Computed values

Calculations on an In atom (neighbours O at 2.09, 2.10, 2.14, 2.21 and 2.22 Å; nearest metal Ga at 2.99 Å; 3.76 Å from the defect) at an O vacancy holding one H (charge 0; as H on metal; the missing O was bonded to 1 In, 1 Ga and 1 Zn; nearest metals In at 1.7 Å, Zn at 2.2 Å, Zn at 3.2 Å, In at 3.4 Å and Ga at 3.4 Å) in low-density non-crystalline InGaZnO4 (mass density 4.75 g/cm³) with DFT-r2SCAN (remark: not checked against measurements; a learned potential made the glass; this method's Ga and In couplings were 30 to 70% too small in two measured radicals; the isotropic part lacks core polarization; this form is never the stable one in HSE06) yield an isotropic hyperfine constant A_iso of ¹¹⁵In of 125 MHz, a ¹¹⁵In hyperfine interaction along the principal axis of weakest coupling of 122 MHz, a principal ¹¹⁵In hyperfine coupling constant of intermediate magnitude of 123 MHz and a largest-magnitude principal value of the ¹¹⁵In hyperfine tensor of 131 MHz.